Computed values

1. Cr2Ta (space group No. 227), +2% strain along the [111] axis, no transverse cell relaxation: PET-OMAD-S (machine-learned potential) strain-induced change in total energy 3.883 meV per atom, applied uniaxial stress (σ > 0 for tension) 4.600 GPa
2. ordered Rb0.2K0.8F (space group No. 12): DFT-r2SCAN electron effective mass 0.53 m_0
3. KO4Rb2Tc (space group No. 82), at 10 GPa: DFT-HSE06 theoretical minimum direct band gap 2.869 eV
4. AlIrF6 (space group R-3): DFT-PBEsol cell volume per atom 11.4 Å³/atom
5. CoSi2 (space group No. 140), at 4.5 GPa: DFT-r2SCAN unit-cell parameter a 5.396 Å, c-axis length 4.766 Å, ρ 5.509 g/cm^3, average distance from each atom to its closest neighbor 2.355 Å, min. Si–1NN distance 2.355 Å, maximum distance from Si to its first-shell neighbors 2.419 Å; vs lab value: CoSi2 (Fm-3m) at ambient pressure: density = 4.96 g/cm³ (X-ray)
6. HfO4Pt (space group No. 109): DFT-HSE06 theoretical minimum direct band gap 2.856 eV
7. Ba2CuIn (space group Fm-3m): PET-OMAD-S (machine-learned potential) (remark: without LO-TO splitting) maximum zone-center phonon frequency (no LO-TO splitting) 96 cm-1
8. PtSe6SnTi (space group No. 8): rVV10 formation energy -0.55 eV/atom
9. Br4CdRb2 (space group No. 139), using the Rb2CrBr4 cell parameters: MACE-MPA-0 (machine-learned potential) lowest zone-centre optic mode frequency (negative when imaginary) 23.44 cm-1
10. Al2PdZr (space group No. 63): DFT-r2SCAN formation energy -0.77 eV/atom
11. Ba4CuPt2Sb4Zn (space group No. 44), -3% strain along the [001] axis, no transverse cell relaxation: DFT-PBEsol lowest zone-centre optic mode frequency (negative when imaginary) 39.39 cm-1
12. AlPt3 (space group No. 225), using the Cu3Al cell parameters: SCAN mean density of states in a window of roughly ±0.2 eV centred on EF 0.502 states/eV per atom, average Fermi velocity 4.413 10⁵ m/s
13. Ag4GaSi3Y2 (space group No. 38): DFT-PBEsol cell volume per atom 18.1 Å³/atom
14. MoSi2-type PdTi2, (100) biaxial strain, ε∥ = -4.5%, ε⊥ = 0: DFT-HSE06 (remark: without LO-TO splitting) maximum zone-center phonon frequency (no LO-TO splitting) 373 cm-1
15. Cl6LiRbSn (space group No. 149), ε_biax = +1.6% in the (0001) plane: DFT-r2SCAN cell volume per atom 30.6 Å³/atom
16. Ac2CdO4 (space group No. 139), using the MgAc2O4 cell parameters: DFT-PBEsol mean density of states in a window of roughly ±0.2 eV centred on EF 0.070 states/eV per atom
17. TlCdRhCl6 (space group P312): SCAN+rVV10 theoretical minimum direct band gap 2.269 eV
18. Mg6O7Zn (space group No. 71): DFT-PBEsol ΘD (elastic) 832.7 K
19. Pb3Se4Sn (space group No. 12): PET-MAD-S 1.6 (machine-learned potential) cell volume per atom 29.1 Å³/atom
20. Zn4S2SeTe (space group C2/m): DFT-r2SCAN cell volume per atom 19.0 Å³/atom
21. CuGaHg2Te4 (space group No. 121): DFT-HSE06 theoretical bandgap 0.53 eV
22. CCoPdY2 (space group No. 123): DFT-r2SCAN ab-plane electron-phonon resistivity at room temperature 20.12 micro-ohm cm, 300 K lattice-scattering resistivity along c 7.072 micro-ohm cm, λe-ph 0.266, electronic mean free path at room temperature 12.27 nm
23. ReTi2V9 (space group No. 65), ε_biax = +1% in the (010) plane: HSE03 mean density of states in a window of roughly ±0.4 eV centred on EF 1.148 states/eV per atom
24. ordered Ge0.375Si0.625 (space group No. 160), uniaxial [0001] strain of +1.6%: HSE12s lowest zone-centre optic mode frequency (negative when imaginary) 66.99 cm-1